{"formula": "monoclinic CoSb2", "case": "(001) surface, slab thickness = 11.7 Å", "xc": "PBE", "γ_surf [J/m^2]": 0.79}
{"formula": "InYN2", "sg": "P4/mmm", "case": "(110) surface, slab thickness = 9.5 Å", "xc": "PW91", "remark": "doubtful: it includes the strain energy of another functional's geometry", "γ_surf [J/m^2]": 0.75}
{"formula": "Au3Na2", "sg": "Immm", "case": "(100) surface, slab thickness = 7.1 Å", "xc": "PBE", "γ_surf [J/m^2]": 0.60}
{"formula": "Cu2Al5", "sg": "P-1", "case": "(010) surface, 17.0 Å film", "xc": "LDA", "γ_surf [J/m^2]": 1.22}
{"formula": "ZnGaInO4", "sg": "R3m", "case": "(11-20) surface, slab thickness = 6.6 Å", "xc": "PET-MAD-S 1.6 (machine-learned potential)", "γ_surf [J/m^2]": 1.22}
{"formula": "wurtzite GaN", "case": "(10-10) surface, slab thickness = 5.6 Å", "xc": "PBE", "γ_surf [J/m^2]": 1.40}
{"formula": "α-LaC2", "case": "(001) surface, slab thickness = 13.1 Å", "xc": "PET-OMat-S (machine-learned potential)", "γ_surf [J/m^2]": 0.88}
{"formula": "AlSc2N3", "sg": "C2/m", "case": "(100) surface, slab thickness = 13.8 Å", "xc": "MACE-MPA-0 (machine-learned potential)", "γ_surf [J/m^2]": 2.49}